Computed values

With r²SCAN, we obtain for PSc₆Se₂Te₃ in C2/m a wavelength (dip in reflectance) of 480 nm and a reflectance (dip in reflectance) of 24 %. Calculations on Mg3Ir3Si8 in F-43m with r²SCAN yield a wavelength (dip in reflectance) of 510 nm and a reflectance (dip in reflectance) of 36 %. Calculations on LaRhSe in P3m1 with r²SCAN yield a wavelength (dip in reflectance) of 400 nm and a reflectance (dip in reflectance) of 37 %. Calculations on CuHoSb₂ in P4/nmm with r²SCAN yield a wavelength (dip in reflectance) of 470 nm and a reflectance (dip in reflectance) of 47 %. Calculations on Al₂Ir in Cmcm with r²SCAN yield a wavelength (dip in reflectance) of 450 nm and a reflectance (dip in reflectance) of 37 %. Calculations on AgLaSi₃Sr in Fmmm with r²SCAN yield a wavelength (dip in reflectance) of 690 nm and a reflectance (dip in reflectance) of 38 %. With r2SCAN+rVV10, we obtain for BiNb₃Te₃ in P6₃/m a wavelength (dip in reflectance) of 450 nm and a reflectance (dip in reflectance) of 39 %. With r²SCAN, we obtain for SrZn₄Zr in P6/mmm a wavelength (dip in reflectance) of 660 nm and a reflectance (dip in reflectance) of 48 %. With r²SCAN, we obtain for MoPt2Au in P4/mmm a wavelength (dip in reflectance) of 400 nm and a reflectance (dip in reflectance) of 56 %. Calculations on Nb6VAl in Cmmm with r²SCAN yield a wavelength (dip in reflectance) of 410 nm and a reflectance (dip in reflectance) of 52 %. With r2SCAN+rVV10, we obtain for BiPdSr in P6̄m2 a wavelength (dip in reflectance) of 730 nm and a reflectance (dip in reflectance) of 10 %. With r2SCAN+rVV10, we obtain for BiPdTe in P213 a wavelength (dip in reflectance) of 590 nm and a reflectance (dip in reflectance) of 52 %. With r2SCAN+rVV10, we obtain for La₆PSe₅ in C2/m a wavelength (dip in reflectance) of 590 nm and a reflectance (dip in reflectance) of 11 %. With r²SCAN, we obtain for AgPdPtSb in F4̄3m a wavelength (dip in reflectance) of 640 nm and a reflectance (dip in reflectance) of 33 %. With r²SCAN, we obtain for CoPd₃Ti₄ in P4/mmm a wavelength (dip in reflectance) of 520 nm and a reflectance (dip in reflectance) of 44 %. Calculations on Ti4Ir3Zn in Fmmm with r²SCAN yield a wavelength (dip in reflectance) of 450 nm and a reflectance (dip in reflectance) of 47 %.